Computed values

According to DFT (r2SCAN), cubic CoO (Fm-3m) has a total magnetic moment per atom of 0.00 μB/atom. At the DFT (PBE) level, ThRh2Be2 (I4/mmm) shows a total magnetic moment per atom of 0.00 μB/atom. According to DFT (r2SCAN), PdPtSi (Pnma) has a total magnetic moment per atom of 0.00 μB/atom. According to DFT (r2SCAN), ZrNbNi2 (Pmma) has a total magnetic moment per atom of 0.20 μB/atom. At the DFT (r2SCAN) level, LaSiBO5 stillwellite (P3121) shows a total magnetic moment per atom of 0.00 μB/atom. According to r2SCAN+rVV10, Mn2CrI3Br4 (C2/m) has a total magnetic moment per atom of 1.30 μB/atom. According to r2SCAN+rVV10, Nb2Co2GaSb (I-42d) has a total magnetic moment per atom of 0.00 μB/atom. According to DFT (r2SCAN), PbCl2 (P42/mnm) has a total magnetic moment per atom of 0.00 μB/atom. At the DFT (r2SCAN) level, HfVF6 (Fm-3m) shows a total magnetic moment per atom of 0.00 μB/atom. According to DFT (PBEsol), Mn3B10 (C2/m) (remark: the magnetic order is undecided) has a total magnetic moment per atom of 0.00 μB/atom. At the r2SCAN+U+rVV10 level, TlFeF4 (P-62m) shows a total magnetic moment per atom of 0.00 μB/atom. According to DFT (r2SCAN), Sr2PdTeO6 (P21/c) has a total magnetic moment per atom of 0.00 μB/atom.